DFT results

180° domain wall on the (10$\bar{1}$0) plane in wurtzite GaP, zigzag inversion domain boundary IDB* | LDA on r2SCAN+rVV10 geometries (remark: not checked against measurements) | wall energy 255.7 mJ/m² | Peierls barrier of the domain wall per unit area 524.0 mJ/m²
purple gold [#225], O at a vacancy trap on the Al sublattice, O–Al coordination number 3, V_Al rearranged to V_Au + Au_Al | r2SCAN meta-GGA | minimum O-Al distance 1.81 Å | distance from O to the nearest ideal Au lattice site (vacant) 1.38 Å
amorphous In-Ga-Zn oxide (In:Ga:Zn = 10:1:1), Ga atom (bonded to 4 O; 3.25 Å from the defect) at interstitial H (charge +1; as a hydroxyl; nearest metals In at 2.5 Å, In at 2.6 Å, Zn at 2.8 Å, In at 3.1 Å and Ga at 3.3 Å) | HSE06 on r2SCAN geometries (remark: such values missed their lab check; a learned potential made the glass) | ⁷¹Ga C_Q 15.5 MHz
SiCl$_4$ on GaN(10$\bar{1}$0) with every top Ga capped by one NH$_2$ and every top N capped by one H, adsorbed without dissociation, 1.01/nm² | rev-vdW-DF2//r2SCAN+rVV10 (remark: not checked against measurements; at best metastable, as a reacted form is lower in r2SCAN+rVV10) | E$_{ad}$ (negative values indicate attraction to the surface) -1.02 eV
clean (110) facet of W, CF3COOH adsorbed, supercell area 1.13 nm², p$_{gas}$ = 10 Pa | transition-state theory on optB88-vdW//r2SCAN+rVV10 (remark: not checked against measurements) | log10 of the equilibrium fractional coverage by the intact molecule at 250 °C, ignoring reactions 0.0
gaseous MoF3(NH2), name: amidotrifluoromolybdenum | PBE0-D3(BJ)//ωB97X-D3(BJ) (remark: the singlet is spin-contaminated, so the true gap may differ much) | E(singlet) − E(triplet) 0.23 eV
pair of neutral Cu and Pd atoms in vacuum, collision treated classically, repulsive wall only, lowest state found, as a function of relative translational energy | scalar-relativistic Hartree-Fock (remark: not checked against measurements) | momentum-transfer cross section at 100 eV 4.15 Å² | momentum-transfer cross section at 300 eV 2.59 Å² | momentum-transfer cross section at 1000 eV 1.42 Å² | momentum-transfer cross section at 3000 eV 0.780 Å²
corundum (aluminum oxide), H substitutional on O, q = -1, H relaxed into a vacancy–H_i-like complex, phonon–electron scattering omitted, n$_{def}$ = 1 × 10^20 cm^-3, directional avg. | HSE06 (partly with r2SCAN force constants) + T-matrix and Boltzmann transport (remark: the same calculation in r2SCAN missed its lab check on dopants that give free carriers; the defect's scattering is probably a little low) | κ$_{lat}$ at 300 K with boundary scattering (L = 20 nm) 10.7 W/(m K) | κ$_{lat}$ at 300 K with boundary scattering (L = 100 nm) 16.5 W/(m K) | κ$_{lat}$ at 300 K with boundary scattering (L = 1000 nm) 23.7 W/(m K)